Simulation summary

transition-state theory on HSE06-D3(BJ)//r²SCAN+rVV10 gives the reaction O-SiH2I* + H2O → O-SiH2(OH)* + HI (co-reactant's ligand exchange; following O-H* + SiH2I2 → O-SiH2I* + HI; the grafted Si is bonded to one O of the surface) on a-SiO2 with 4.1 OH/nm² (1.45 nm² slab cell) (remark: r2SCAN+rVV10 missed its lab check on barriers; one patch of a glass that a learned potential made) a log10 of the number of barrier crossings per second per free site from the gas at 1 Torr, 100 °C of -2.6, a log10 of the number of barrier crossings per second per free site from the gas at 1 Torr, 200 °C of -1.9, a log10 of the number of barrier crossings per second per free site from the gas at 1 Torr, 300 °C of -1.4, a log10 of the number of barrier crossings per second per free site from the gas at 1 Torr, 400 °C of -1.1, a log10[k(100 °C)/s⁻¹], starting from the adsorbed state of 2.2 and a log10[k(200 °C)/s⁻¹], starting from the adsorbed state of 4.1.
transition-state theory on HSE06-D3(BJ)//r²SCAN+rVV10 gives the reaction GaCH3(g) + H* → GaH(CH3)* (insertion in a surface bond) at a surface Si atom on Si(110):H (periodic cell with a 1.25 nm² cross section) (remark: not checked against measurements) a log10 of the number of barrier crossings per second per free site from the gas at 1 Torr and 400 °C of 0.6, a log10 of the number of barrier crossings per second per free site from the gas at 1 Torr and 600 °C of 1.0, a log10 of the number of barrier crossings per second per free site from the gas at 1 Torr and 800 °C of 1.3, a log10 of the number of barrier crossings per second per free site from the gas at 1 Torr and 1000 °C of 1.6, a base-10 log of the elementary-step rate constant, in s⁻¹, from the adsorbed initial state at 400 °C of 7.3 and a base-10 log of the elementary-step rate constant, in s⁻¹, from the adsorbed initial state at 600 °C of 8.3.